DFT results

Formula	Symmetry	System	Theory	Remark	Result
RuO4 adsorbed on Ru(10-15) precovered with 8.9 O per nm²	-	1.35 nm² cell	rev-vdW-DF2	this method missed its lab check on clean surfaces; the layer rearranges into a higher form than its reference, and a lower one may exist; it may split as it lands; the search may have missed a lower arrangement of the layer	change in adsorption energy from the clean surface (positive if weaker) 2.82 eV
NiAl	Pm-3m	randomly placed interstitial O atoms, 11.8 per 100 lattice sites	PBEsol	-	density 5.75 g/cm³; volume change from the perfect crystal with as many sites (uncertain by 0.5 points or more) 10.5 %
the gas-phase dissociation PCl2(NHtBu)⁻ (in loosely held pieces) → PCl2 + NHtBu⁻	-	-	ωB97M-V//ωB97X-D3(BJ)	not checked against measurements	dissociation energy at 0 K 3.65 eV
single Zn atom on free-standing monolayer 1H-MoS2 with a single Mo vacancy	-	-	r2SCAN+rVV10	this method missed its lab check	binding energy (at its deepest site, against the free atom, positive if bound) 3.80 eV; energy relative to bulk Zn (at its deepest site) -2.11 eV; energy relative to an adatom on the pristine sheet (at its deepest site) -3.60 eV